compound & case & method & remark & result \\
\hline
Te-alloyed polar Pca2₁ HfO2 with Te on 6.25% of cation sites & cell and ions relaxed to zero stress, single Hf30Te2O64 SQS cell, single-domain state, 1 along the long axis, 3 along P measured from the fluorite phase & GGA-PBEsol & not checked against measurements & piezoelectric constant e33 -1.06 C/m²; piezoelectric constant e31 -1.61 C/m²; piezoelectric constant e32 -1.28 C/m²; piezoelectric constant e15 -0.27 C/m²; piezoelectric constant e24 0.61 C/m² \\
the gas-phase dissociative ionization e⁻ + ReO(NMe2) → Re(NMe2) + O⁺ + 2 e⁻ & - & CCSD(T)//ωB97X-D3(BJ) & not checked against measurements; some of this molecule's thresholds have a large triples correction & thermochemical threshold energy at 0 K 20.43 eV \\